Calculated properties

Formula & Space group & System & Theory & Result \\
\hline
NiRhAs & P4/nmm & r2SCAN structure & LAK & ρ₀λ product along a (constant mean free path approximation) 26.3 ×10⁻¹⁶ Ω m²; product of bulk resistivity and electron mean free path for current along c, with constant mean free path 38.2 ×10⁻¹⁶ Ω m²; resistivity scaling figure of merit ρλ (constant-λ approximation, from orientation-averaged σ) 29.4 ×10⁻¹⁶ Ω m² \\
W6 adsorbed on single-layer 1T-HfS2 & - & most favorable stacked or standing-up configuration & r2SCAN+rVV10 & smallest W-W separation within the cluster 2.38 Å; closest contact with a surface S atom 2.28 Å; cluster net charge from Bader analysis 2.29 e; Σm_Hirshfeld over the cluster atoms (spin only) 0.0 μ_B; adhesion energy from a single-point free-cluster reference at the supported geometry (positive if bound) 8.77 eV \\